| crystal | symmetry | system | method | remark | result |
|---|---|---|---|---|---|
| PtAl2 | Fm-3m | F migration by the interstitial mechanism | r2SCAN | not checked against measurements; a lower, broken-up form of the interstitial isn't counted; one hop wasn't confirmed by a DFT saddle, so a barrier may be higher; in at least one functional the barrier is too small to resolve | classical energy barrier to three-dimensional migration (no ZPE) 0.30 eV; activation barrier for 3D migration including zero-point vibrational energy 0.28 eV |
| Si$_{2}$Ti | Fddd | interstitial S (S$_\text{i}$) diffusion, host Si pushed off its site and replaced by S in the relaxed initial state | r2SCAN | not checked against measurements | classical energy barrier to three-dimensional migration (no ZPE) 1.27 eV; activation barrier for 3D migration including zero-point vibrational energy 1.26 eV |
| Mo | Im$\bar{3}$m | interstitial O (O$_\text{i}$) diffusion | r2SCAN+rVV10 on rescaled r2SCAN geometries | the same calculation in r2SCAN missed its lab check on diffusivities; in at least one functional the barrier is too small to resolve | classical energy barrier to three-dimensional migration (no ZPE) 0.04 eV; 3D diffusion barrier with r2SCAN zero-point correction 0.06 eV |
| Ni$_{3}$Si | Pm$\bar{3}$m | interstitial F (F$_\text{i}$) diffusion | RPBE on rescaled r2SCAN geometries | not checked against measurements | classical energy barrier to three-dimensional migration (no ZPE) 0.78 eV; 3D diffusion barrier with r2SCAN zero-point correction 0.75 eV |
| Al$_{3}$Sc | Pm$\bar{3}$m | interstitial I (I$_\text{i}$) diffusion, host Al pushed off its site and replaced by I in the relaxed initial state | r2SCAN+rVV10 on rescaled r2SCAN geometries | not checked against measurements; the small cell strains the interstitial, raising its energy; the small cell strains the saddle, raising its energy | classical energy barrier to three-dimensional migration (no ZPE) 1.35 eV; 3D diffusion barrier with r2SCAN zero-point correction 1.35 eV |
| CuAl2 | I4/mcm | P migration by the interstitial mechanism | PBEsol on rescaled r2SCAN geometries | not checked against measurements | classical energy barrier to three-dimensional migration (no ZPE) 1.29 eV; 3D diffusion barrier with r2SCAN zero-point correction 1.28 eV |
| AlNi | Pm$\bar{3}$m | interstitial Cl (Cl$_\text{i}$) diffusion | RPBE on rescaled r2SCAN geometries | not checked against measurements; the small cell strains the interstitial, raising its energy; the small cell strains the saddle, raising its energy | classical energy barrier to three-dimensional migration (no ZPE) 0.26 eV; 3D diffusion barrier with r2SCAN zero-point correction 0.24 eV |
| RuAl | Pm-3m | F migration by the interstitial mechanism | r2SCAN | not checked against measurements | classical energy barrier to three-dimensional migration (no ZPE) 0.11 eV; activation barrier for 3D migration including zero-point vibrational energy 0.09 eV |
| AlNi$_{3}$ | Pm$\bar{3}$m | interstitial B (B$_\text{i}$) diffusion | r2SCAN+rVV10 on rescaled r2SCAN geometries | not checked against measurements; run without spin, though r2SCAN would give the crystal moments | classical energy barrier to three-dimensional migration (no ZPE) 2.54 eV; 3D diffusion barrier with r2SCAN zero-point correction 2.50 eV |
| Ir | Fm$\bar{3}$m | interstitial C (C$_\text{i}$) diffusion | r2SCAN+rVV10 on rescaled r2SCAN geometries | the same calculation in r2SCAN missed its lab check on diffusivities | classical energy barrier to three-dimensional migration (no ZPE) 1.58 eV; 3D diffusion barrier with r2SCAN zero-point correction 1.57 eV |
| Ru | P6$_{3}$/mmc | interstitial Br (Br$_\text{i}$) diffusion | RPBE on rescaled r2SCAN geometries | not checked against measurements; the small cell strains the interstitial, raising its energy; the small cell strains the saddle, raising its energy | classical energy barrier to three-dimensional migration (no ZPE) 0.91 eV; 3D diffusion barrier with r2SCAN zero-point correction 0.88 eV |
| CTa | Fm$\bar{3}$m | interstitial H (H$_\text{i}$) diffusion | PBEsol on rescaled r2SCAN geometries | not checked against measurements | classical energy barrier to three-dimensional migration (no ZPE) 0.27 eV; 3D diffusion barrier with r2SCAN zero-point correction 0.14 eV |
| NbAl3 | I4/mmm | O migration by the interstitial mechanism | r2SCAN | not checked against measurements | classical energy barrier to three-dimensional migration (no ZPE) 1.37 eV; activation barrier for 3D migration including zero-point vibrational energy 1.38 eV |